r2SCAN predicts that LuSc4RhPd3Cu (space group P4/nmm, tetragonal) has a V/N of 18.0 Å³ per atom.